BiSbSTe$_{2}$ [C2/m] / PET-OMat-S+D3(BJ) (machine-learned potential) / isotropic shear modulus μ (Hill approximation) 19.05 GPa / aggregate Young's modulus Y (VRH) 48.48 GPa
Ni$_{2}$Al$_{5}$ [P6$_{3}$/mmc] / SevenNet-l3i5 (machine-learned potential) / isotropic shear modulus μ (Hill approximation) 37.17 GPa / aggregate Young's modulus Y (VRH) 100.5 GPa / C$_{11}$ 146.1 GPa / C$_{12}$ 79.98 GPa / C$_{13}$ 98.35 GPa / C$_{33}$ 198.5 GPa
Ti$_{6}$V$_{3}$WSi$_{6}$ [P312] / PET-MAD-S 1.6 (machine-learned potential) / isotropic shear modulus μ (Hill approximation) 105.1 GPa / aggregate Young's modulus Y (VRH) 257.5 GPa / highest Γ-point phonon frequency of the simulation cell 429.7 cm^-1 / alloy formation enthalpy from the P63/mcm parent compounds Ti$_{3}$V$_{2}$Si$_{3}$ and Ti$_{3}$W$_{2}$Si$_{3}$ -8.602 meV per atom / isotropic Poisson ratio (VRH) 0.225 / aggregate compressional wave velocity V$_{P}$ 7.222 km s⁻¹
ordered Ba$_{0.5}$Sr$_{0.5}$Si$_{2}$ [I-4m2] / PET-OMAD-S (machine-learned potential) / isotropic shear modulus μ (Hill approximation) 32.06 GPa / aggregate Young's modulus Y (VRH) 79.41 GPa / C$_{11}$ 73.25 GPa / C$_{12}$ 39.17 GPa / C$_{13}$ 25.44 GPa / C$_{33}$ 137.6 GPa
FeCoTi$_{2}$ [Fm-3m] / PET-OMat-S (machine-learned potential) / isotropic shear modulus μ (Hill approximation) 64.99 GPa / aggregate Young's modulus Y (VRH) 172.2 GPa / alloy formation enthalpy from the Pm-3m parent compounds FeTi and CoTi 8.909 meV per atom / isotropic Poisson ratio (VRH) 0.325 / aggregate compressional wave velocity V$_{P}$ 6.113 km s⁻¹ / polycrystalline shear wave velocity 3.115 km s⁻¹
Al1 O3 Ti1 [R3c] / SevenNet-0 (machine-learned potential) / isotropic shear modulus μ (Hill approximation) 75.79 GPa / aggregate Young's modulus Y (VRH) 201.2 GPa / highest Γ-point phonon frequency of the simulation cell 613.7 cm^-1 / alloy formation enthalpy from the R-3c parent compounds Al$_{2}$O$_{3}$ and Ti$_{2}$O$_{3}$ 118.2 meV per atom
Co$_{4}$Pt$_{3}$Cu$_{5}$ [Pmm2] / PET-OMat-S (machine-learned potential) / isotropic shear modulus μ (Hill approximation) 56.79 GPa / aggregate Young's modulus Y (VRH) 153.8 GPa / highest Γ-point phonon frequency of the simulation cell 253.2 cm^-1 / isotropic Poisson ratio (VRH) 0.354 / aggregate compressional wave velocity V$_{P}$ 4.505 km s⁻¹ / polycrystalline shear wave velocity 2.142 km s⁻¹
WMoSi4 [Imma] / SevenNet-0 (machine-learned potential) / isotropic shear modulus μ (Hill approximation) 59.60 GPa / aggregate Young's modulus Y (VRH) 163.5 GPa
AgPt [P4/mmm] / EAM (force field) / isotropic shear modulus μ (Hill approximation) 53.27 GPa / aggregate Young's modulus Y (VRH) 146.3 GPa / isotropic Poisson ratio (VRH) 0.373 / aggregate compressional wave velocity V$_{P}$ 4.003 km s⁻¹ / polycrystalline shear wave velocity 1.801 km s⁻¹ / Debye temperature from elastic constants 243.5 K
ordered FeSn$_{0.5}$Si$_{0.5}$ [P-6m2] / PET-OMat-S (machine-learned potential) / isotropic shear modulus μ (Hill approximation) 62.41 GPa / aggregate Young's modulus Y (VRH) 161.7 GPa / C$_{11}$ 235.0 GPa / C$_{12}$ 114.5 GPa / C$_{13}$ 57.42 GPa / C$_{33}$ 257.1 GPa
Ga$_{2}$Al$_{2}$As$_{3}$P [Fmm2] / DFT-r2SCAN / isotropic shear modulus μ (Hill approximation) 48.12 GPa / aggregate Young's modulus Y (VRH) 119.7 GPa / alloy formation enthalpy from the P-4m2 parent compounds GaAlAs$_{2}$ and GaAlP$_{2}$ 3.437 meV per atom / isotropic Poisson ratio (VRH) 0.243 / Vickers hardness H$_{V}$ from an empirical formula 7.266 GPa / aggregate compressional wave velocity V$_{P}$ 5.811 km s⁻¹
Ag$_{2}$Cu$_{2}$Al [I4mm] / PET-OMAD-S (machine-learned potential) / isotropic shear modulus μ (Hill approximation) 29.97 GPa / aggregate Young's modulus Y (VRH) 83.05 GPa / C$_{11}$ 133.1 GPa / C$_{12}$ 114.6 GPa / C$_{13}$ 117.0 GPa / C$_{33}$ 126.5 GPa
half-Heusler TiNiSi / SevenNet-l3i5 (machine-learned potential) / isotropic shear modulus μ (Hill approximation) 55.05 GPa / aggregate Young's modulus Y (VRH) 150.5 GPa / C$_{11}$ 255.3 GPa / C$_{12}$ 155.3 GPa / C$_{44}$ 58.71 GPa / isotropic Poisson ratio (VRH) 0.367
Pb4 S1 Se1 Te2 [No. 160] / DFT-PBE / isotropic shear modulus μ (Hill approximation) 26.57 GPa / aggregate Young's modulus Y (VRH) 66.40 GPa / C$_{11}$ 78.20 GPa / C$_{12}$ 22.83 GPa
Al$_{6}$AsP$_{2}$Sb$_{3}$ [Pmm2] / PET-OMat-S (machine-learned potential) / isotropic shear modulus μ (Hill approximation) 34.40 GPa / aggregate Young's modulus Y (VRH) 86.58 GPa / highest Γ-point phonon frequency of the simulation cell 404.6 cm^-1 / alloy formation enthalpy from the Pmm2 parent compounds Al$_{2}$AsSb and Al$_{2}$PSb 0.813 meV per atom / isotropic Poisson ratio (VRH) 0.258 / Vickers hardness H$_{V}$ from an empirical formula 5.194 GPa
Na$_{4}$BiSb$_{3}$Se$_{8}$ [R-3m] / MACE-MPA-0 (machine-learned potential) / isotropic shear modulus μ (Hill approximation) 18.71 GPa / aggregate Young's modulus Y (VRH) 47.57 GPa / highest Γ-point phonon frequency of the simulation cell 182.8 cm^-1 / alloy formation enthalpy from the Fd-3m parent compounds NaBiSe$_{2}$ and NaSbSe$_{2}$ -1.463 meV per atom
In$_{2}$GaAlN$_{4}$ [Pm] / DFT-PBE / isotropic shear modulus μ (Hill approximation) 75.88 GPa / aggregate Young's modulus Y (VRH) 194.7 GPa / alloy formation enthalpy from the Pm parent compounds Ga$_{3}$AlN$_{4}$ and In$_{3}$AlN$_{4}$ -1.138 meV per atom / isotropic Poisson ratio (VRH) 0.283 / Vickers hardness H$_{V}$ from an empirical formula 11.46 GPa / aggregate compressional wave velocity V$_{P}$ 6.511 km s⁻¹
TaWCN [Pmm2] / PET-OMAD-S (machine-learned potential) / isotropic shear modulus μ (Hill approximation) 221.1 GPa / aggregate Young's modulus Y (VRH) 546.1 GPa / isotropic Poisson ratio (VRH) 0.235
In$_{2}$GaAlO$_{6}$ [P-6m2] / MACE-MPA-0 (machine-learned potential) / isotropic shear modulus μ (Hill approximation) 77.39 GPa / aggregate Young's modulus Y (VRH) 201.2 GPa / C$_{11}$ 255.0 GPa / C$_{12}$ 135.4 GPa / C$_{13}$ 114.9 GPa / C$_{33}$ 269.1 GPa
CsRbKCrF$_{6}$ [F-43m] / DFT-PBEsol / isotropic shear modulus μ (Hill approximation) 17.60 GPa / aggregate Young's modulus Y (VRH) 46.15 GPa / highest Γ-point phonon frequency of the simulation cell 533.2 cm^-1 / maximum local spin moment 2.791 Bohr magnetons / isotropic Poisson ratio (VRH) 0.311 / aggregate compressional wave velocity V$_{P}$ 3.988 km s⁻¹
GaAlO$_{3}$ [R-3c] / DFT-PBEsol / isotropic shear modulus μ (Hill approximation) 103.3 GPa / aggregate Young's modulus Y (VRH) 264.2 GPa / C$_{11}$ 406.5 GPa / C$_{12}$ 193.1 GPa / C$_{13}$ 91.20 GPa / C$_{33}$ 285.8 GPa
YAlIn2N4 [Cmmm] / PW91 / isotropic shear modulus μ (Hill approximation) 89.66 GPa / aggregate Young's modulus Y (VRH) 227.8 GPa / highest Γ-point phonon frequency of the simulation cell 573.8 cm^-1 / alloy formation enthalpy from the Cmmm parent compounds YAl$_{3}$N$_{4}$ and YIn$_{3}$N$_{4}$ 45.72 meV per atom / isotropic Poisson ratio (VRH) 0.270 / aggregate compressional wave velocity V$_{P}$ 6.534 km s⁻¹
Si$_{3}$GeSn$_{2}$ [Imm2] / DFT-PBEsol / isotropic shear modulus μ (Hill approximation) 41.97 GPa / aggregate Young's modulus Y (VRH) 104.2 GPa / isotropic Poisson ratio (VRH) 0.241 / Vickers hardness H$_{V}$ from an empirical formula 6.338 GPa / aggregate compressional wave velocity V$_{P}$ 5.298 km s⁻¹ / polycrystalline shear wave velocity 3.094 km s⁻¹
Li2BaSrB6S12 [P1] / PET-OMAD-S (machine-learned potential) / isotropic shear modulus μ (Hill approximation) 9.52 GPa / aggregate Young's modulus Y (VRH) 24.98 GPa / highest Γ-point phonon frequency of the simulation cell 935.3 cm^-1 / alloy formation enthalpy from the Cc parent compounds LiBaB$_{3}$S$_{6}$ and LiSrB$_{3}$S$_{6}$ 0.408 meV per atom / isotropic Poisson ratio (VRH) 0.312 / aggregate compressional wave velocity V$_{P}$ 3.759 km s⁻¹
KH [Fm-3m] / DFT-PBE / isotropic shear modulus μ (Hill approximation) 10.94 GPa / aggregate Young's modulus Y (VRH) 26.20 GPa / C$_{11}$ 30.22 GPa / C$_{12}$ 6.56 GPa / C$_{44}$ 10.38 GPa / isotropic Poisson ratio (VRH) 0.198
Ti$_{2}$SO$_{3}$ [Amm2] / SevenNet-l3i5 (machine-learned potential) / isotropic shear modulus μ (Hill approximation) 62.45 GPa / aggregate Young's modulus Y (VRH) 163.2 GPa / highest Γ-point phonon frequency of the simulation cell 703.8 cm^-1 / isotropic Poisson ratio (VRH) 0.307 / aggregate compressional wave velocity V$_{P}$ 7.589 km s⁻¹ / polycrystalline shear wave velocity 4.008 km s⁻¹
Ga$_{3}$AlB$_{2}$P$_{6}$ [Cm] / PET-OMAD-S (machine-learned potential) / isotropic shear modulus μ (Hill approximation) 58.18 GPa / aggregate Young's modulus Y (VRH) 145.9 GPa / highest Γ-point phonon frequency of the simulation cell 658.0 cm^-1 / alloy formation enthalpy from the R3m parent compounds GaBP$_{2}$ and GaAlP$_{2}$ -3.839 meV per atom
La$_{3}$ScO$_{6}$ [R3] / SevenNet-l3i5+D3(BJ) (machine-learned potential) / isotropic shear modulus μ (Hill approximation) 44.73 GPa / aggregate Young's modulus Y (VRH) 118.5 GPa / C$_{11}$ 221.7 GPa / C$_{12}$ 122.7 GPa / C$_{13}$ 73.90 GPa / C$_{33}$ 116.6 GPa
SnGeSeS [Pm] / rVV10 / isotropic shear modulus μ (Hill approximation) 16.36 GPa / aggregate Young's modulus Y (VRH) 41.48 GPa / isotropic Poisson ratio (VRH) 0.267
Ga3Al3P2As4 [P3m1] / GFN1-xTB (tight binding) / isotropic shear modulus μ (Hill approximation) 32.28 GPa / aggregate Young's modulus Y (VRH) 82.67 GPa / C$_{11}$ 111.3 GPa / C$_{12}$ 45.02 GPa / C$_{13}$ 31.16 GPa / C$_{33}$ 128.0 GPa
ordered Si$_{0.75}$Ge$_{0.25}$C [P-43m] / DFT-PBEsol / isotropic shear modulus μ (Hill approximation) 176.4 GPa / aggregate Young's modulus Y (VRH) 414.4 GPa / highest Γ-point phonon frequency of the simulation cell 801.8 cm^-1 / alloy formation enthalpy from the F-43m parent compounds SiC and GeC 5.145 meV per atom / isotropic Poisson ratio (VRH) 0.175 / Vickers hardness H$_{V}$ from an empirical formula 26.63 GPa
TiV$_{2}$MoSi$_{8}$ [Pmm2] / PET-MAD-S 1.6 (machine-learned potential) / isotropic shear modulus μ (Hill approximation) 78.34 GPa / aggregate Young's modulus Y (VRH) 200.4 GPa / highest Γ-point phonon frequency of the simulation cell 474.7 cm^-1